First-principles data

Calculations on orthorhombic gallium aluminum selenide (GaAlSe3) in Imma, No. 74 (constrained to the GaAlS3 lattice) with DFT-PBEsol yield a mean distance to the nearest neighbour of 2.325 Å and a mean distance from the Se site to its first shell of neighbours of 2.405 Å. With DFT (r2SCAN), we obtain for Cd3SSe2 in Cm (-1.5% uniaxial strain along [001], other dimensions held) a mean distance to the nearest neighbour of 2.581 Å, a shortest distance from Se to its first shell of neighbours of 2.625 Å and a longest distance from Se to its first shell of neighbours of 2.660 Å. Calculations on trigonal calcium vanadium arsenide (CaV2As2) in P-3m1, No. 164 (+1.5% biaxial (0001) strain at constant perpendicular cell length) with DFT-PBE yield a mean distance to the nearest neighbour of 2.594 Å, a shortest distance from Ca to its first shell of neighbours of 2.999 Å and a longest distance from Ca to its first shell of neighbours of 2.999 Å. With DFT-PBE, we obtain for a free-standing 2D crystal of indium chloride (InCl) a mean distance to the nearest neighbour of 2.852 Å, a height between the outermost atoms of 3.376 Å, a lattice constant a of 4.462 Å and a mean distance from the Cl site to its 5 nearest neighbours of 3.129 Å.